DFT results

crystal; space group; case; theory; remark; result
hexagonal palladium silicide; #189; vacancy-mediated Ag diffusion, on Pd's site, paired with a vacancy of Pd; RPBE on r2SCAN geometries; not checked against measurements; solute–vacancy binding energy (positive = attractive) 0.01 eV
zinc blende Al0.75Sc0.25N with Zn on 2.08% of the cation sites and Zr on 2.08% of the cation sites; -; stress-free, one quasi-random Al34Sc12ZrZnN48 cell; r2SCAN+rVV10; -; "mean net Bader charge of Al 2.48 e; mean net Bader charge of Sc 1.87 e; mean net Bader charge of Zn 1.04 e; mean net Bader charge of Zr 2.27 e; mean net Bader charge of N -2.29 e"
amorphous In-Zn oxide (In:Zn = 1:3); -; "Zn atom (bonded to 4 O; 2.48 Å from the defect) at an O vacancy (charge +2; the missing O was bonded to 1 In and 3 Zn; nearest metals Zn at 2.3 Å, Zn at 2.3 Å, Zn at 2.5 Å, In at 2.5 Å and Zn at 3.1 Å)"; r²SCAN; "such values missed their lab check; a learned potential made the glass; includes a lasting rearrangement of the glass"; "zinc-67 quadrupolar coupling C_Q 39.1 MHz; EFG tensor asymmetry 0.15"
β-Si3N4(0001) with surface densities of 6.0 nm⁻² for NH2 and 6.0 nm⁻² for NH; -; band of the symmetric N-H stretch of hydrogen-bonded NH2 bonded to Si (one mode per cell) at the reacting site after the step N-H* + RuCp2 → N-Ru(C5H5)* + CpH, 1.5 nm² cell; rev-vdW-DF2; "such values missed their lab check in r2SCAN+rVV10; the product may have lower forms"; band position (harmonic approximation) 3333 cm-1
interstitial H in amorphous In-Y oxide (In:Y = 5:1); -; -; HISS; "a learned potential made the glass; not checked against measurements; some of its traps are shallow in r2SCAN, and may ionise in a larger cell"; σ[E(OH + 2 adjacent trapped e⁻) − E(hydride)] across sites for q = -1 0.37 eV
Si2H6* → 2 SiH3* over Si-precovered, Si-terminated Mo3Si(110) at an extra Si density of 8.9 nm⁻²; -; 1.35 nm² cell; r2SCAN+rVV10//rev-vdW-DF2; the same calculation in rev-vdW-DF2 missed its lab check on clean surfaces' barriers; "activation energy (E_a) relative to the adsorbed reactant state 0.67 eV; reverse barrier height, E_b,rev, from products at infinite separation on the surface 2.11 eV; E_TS − E(gas-phase reactant) 0.25 eV"
hydroxylated (0001) surface of α-Al2O3 with a bridging OH density of 15.3 nm⁻²; -; "reaction O-H* + Fe(iPr-amd)2 → O-Fe(iPr-amd)* + HiPr-amd (first ligand exchange; iPr-amd = N,N'-diisopropylacetamidinato), 1.37 nm² cell"; transition-state theory on rev-vdW-DF2//r2SCAN+rVV10; "r2SCAN+rVV10 missed its lab check on barriers; crowded by its periodic images; the products lie above the transition state"; "log10 of the rate coefficient in s⁻¹ for crossing the barrier out of the adsorbed state at 100 °C 10.4; log10 of the rate coefficient in s⁻¹ for crossing the barrier out of the adsorbed state at 200 °C 10.9; log10 of the rate coefficient in s⁻¹ for crossing the barrier out of the adsorbed state at 300 °C 11.2; log10 of the rate coefficient in s⁻¹ for crossing the barrier out of the adsorbed state at 400 °C 11.5"
amorphous Ta2O5; -; reaction Ta-O + CH3OH → Ta-OCH3 + H-O of one molecule with one Ta-O bond, at one 1.84 Å bond picked as typical, with the attacked Ta bonded to 6 O, and the leaving O to 2 Ta at an angle of 145° to the bond; r2SCAN+rVV10; "a learned potential made the glass; other bonds change too; includes a lasting rearrangement of the glass"; zero-point energy correction to the pre-reaction complex energy (relative to the free gas and the empty glass) 0.10 eV
a-SiO2 on a-InGaZnO4 (model 2); -; "C on O's site with added F (charge +5; 4.4 Å into the amorphous InGaZnO4 from the interface; nearest its centre are O at 1.6 Å, C at 1.8 Å and F at 1.8 Å) in a stack"; PBEsol on HSE06 geometries; "atoms' shifts narrowly missed their lab check; one small model of the interface; includes a wider rearrangement of the stack; an unsure alignment; atoms move off their sites"; "initial-state contribution to the defect-induced Zn 2p binding-energy shift of an atom 2.6 Å from the defect's center 1.17 eV; initial-state contribution to the defect-induced O 1s binding-energy shift of an atom 2.7 Å from the defect's center 1.40 eV; initial-state contribution to the defect-induced O 1s binding-energy shift of an atom 2.8 Å from the defect's center 1.42 eV; initial-state contribution to the defect-induced Ga 2p binding-energy shift of an atom 3.1 Å from the defect's center 0.97 eV; defect-induced initial-state O 1s binding-energy shift for one atom 3.4 Å from the defect center (lower-valued of 2 site types at that distance) 0.12 eV; defect-induced O 1s BE shift without final-state effects (one atom 3.4 Å from the defect center, higher signed value of the 2 site types there) 0.62 eV"
amorphous SiO2 with 4.1 × 10¹⁴ OH groups/cm²; -; "reaction (O)2Zr(NMe2)2* + H2O → (O)2Zr(NMe2)(OH)* + HNMe2 (co-reactant's ligand exchange; following O-H* + Zr(NMe2)4 → O-Zr(NMe2)3* + HNMe2 and then O-H* + O-Zr(NMe2)3* → (O)2Zr(NMe2)2* + HNMe2; the grafted Zr is bonded to two O and one OH of the surface), 1.45 nm² cell"; HSE06-D3(BJ)//r2SCAN+rVV10; one patch of a glass that a learned potential made; "calculated HOMO–LUMO gap of the thin slab before reaction (including surface states) 5.06 eV; vacuum-aligned highest occupied eigenvalue of the initial slab -6.12 eV; pre-reaction slab LUMO (vs. vacuum) -1.06 eV; calculated thin-slab band gap with surface states for the activated complex 4.56 eV; calculated final-state band gap E_g of the thin slab (with surface states, without any gas-phase product) 5.16 eV; E_HOMO − E_vac of the slab after the reaction step with any gaseous product removed -6.34 eV"
InP(110) slab, initially bare, with I surface coverage of 8.2 atoms per square nanometre; -; 1.47 nm² cell; HSE06//r2SCAN+rVV10; "a rebuilt layer, which a real surface needn't reach; r2SCAN+rVV10 missed its lab check on level shifts"; "E_v of the slab's upper half relative to E_vac -6.99 eV; conduction band edge of the slab's upper half on the absolute (vacuum) scale -5.43 eV"
gas-phase dissociation Zr(NHtBu)(OMe)3 → Zr(OMe)3 + NHtBu; -; -; r2SCAN-D4//ωB97X-D3(BJ); not checked against measurements; 0 K bond dissociation energy 3.77 eV